Calculated properties

[r2SCAN+rVV10] 1,3-cyclohexadiene adsorbed on bare Cu(111), coverage 1.14 per nm², intact (remark: this method missed its lab check): adsorption energy (negative if bound) = -1.00 eV
[vdW-DF2] CHF3 adsorbed on a bare TiN(100) slab, coverage 0.86 per nm², intact (remark: the same calculation in r2SCAN+rVV10 missed its lab check; the program warned about an electronic state): adsorption energy (negative if bound) = -0.30 eV
[HSE06-D3//r2SCAN+rVV10] XeF2 on a Si(100)-(2×1) slab whose dimer atoms each carry one Cl, coverage 0.85 per nm², intact (remark: not checked against measurements; at best metastable, as a reacted form is lower in r2SCAN+rVV10): adsorption energy (negative if bound) = -0.22 eV
[RPBE-D3//r2SCAN+rVV10] Si2Cl6 adsorbed on hydroxylated bixbyite Y2O3(111), with 3.1 bridging OH per nm², coverage 0.52 per nm², intact (remark: not checked against measurements; partly dissociated, with a bond stretched by over 18%; at best metastable, as a reacted form is lower in r2SCAN+rVV10): adsorption energy (negative if bound) = -2.17 eV
[r2SCAN+rVV10] SiPh(OMe)3 adsorbed on amorphous SiO2 with 4.1 Si-CH3 per nm², coverage 0.69 per nm², intact (remark: not checked against measurements; one small patch, and a learned potential made the glass): adsorption energy (negative if bound) = -0.86 eV
[rev-vdW-DF2//r2SCAN+rVV10] CF2 adsorbed on a bare AlN(10-10) slab, coverage 1.08 per nm², intact (remark: not checked against measurements; at best metastable, as a reacted form is lower in r2SCAN+rVV10): adsorption energy (negative if bound) = -2.59 eV
[r2SCAN+rVV10] ZrCp(NMe2)3 adsorbed on bare Co(0001), coverage 0.68 per nm², intact (remark: this method missed its lab check): adsorption energy (negative if bound) = -2.52 eV
[RPA+rSE@PBEsol//r2SCAN+rVV10] HfCl4 on Si0.5Ge0.5(100) whose Si–Ge dimers carry OH on Si and H on Ge, alternating sides along the row, coverage 0.82 per nm², intact (remark: not checked against measurements; one random arrangement of the alloy): adsorption energy (negative if bound) = -1.32 eV
[vdW-DF2] SiMe3(NEt2) adsorbed on bare β-Mo2N(001), coverage 0.69 per nm², intact (remark: the same calculation in r2SCAN+rVV10 missed its lab check; the surface is metastable, as it has a lower form): adsorption energy (negative if bound) = -0.67 eV
[r2SCAN+rVV10//rev-vdW-DF2] CH3NC(CH3)NCH2 adsorbed on Al-terminated θ-CuAl2(001) (remark: the same calculation in rev-vdW-DF2 missed its lab check): adsorption energy (negative if bound) = -3.81 eV, formation energy (against CH4(g), NH3(g) and H2(g)) = 3.11 eV
[rev-vdW-DF2//r2SCAN+rVV10] CoCp(CO)2 adsorbed on a free monolayer of MoS2, coverage 0.72 per nm², intact (remark: not checked against measurements): adsorption energy (negative if bound) = -0.49 eV
[ωB97M-V//r2SCAN+rVV10] SiCl4 adsorbed on amorphous Si3N4 with 4.3 F and 4.3 NH per nm², coverage 0.86 per nm², intact (remark: not checked against measurements; one small patch, and a learned potential made the glass; the surface is metastable, as it has a lower form): adsorption energy (negative if bound) = -0.54 eV
[r2SCAN+rVV10//rev-vdW-DF2] adsorbed SiF2 on Si-terminated TaSi2(10-12) (remark: the same calculation in rev-vdW-DF2 missed its lab check): adsorption energy (negative if bound) = -2.11 eV, formation energy (against HF(g), SiH4(g) and H2(g)) = -2.96 eV
[rev-vdW-DF2//r2SCAN+rVV10] imidazole adsorbed on amorphous Al2O3 with 7.2 OH per nm², coverage 0.90 per nm², intact (remark: not checked against measurements; one small patch, and a learned potential made the glass; the surface is metastable, as it has a lower form): adsorption energy (negative if bound) = -1.45 eV
[RPBE//rev-vdW-DF2] adsorbed PH3 on the Si-terminated (011) facet of IrSi (axes chosen so that b < a < c) (remark: the same calculation in rev-vdW-DF2 missed its lab check): adsorption energy (negative if bound) = -0.66 eV
[vdW-DF2] Al(NMe2)3 adsorbed on bare NiAl(110), coverage 1.08 per nm², intact (remark: the same calculation in r2SCAN+rVV10 missed its lab check; counts from the monomer, though the vapour can be largely dimers): adsorption energy (negative if bound) = -1.63 eV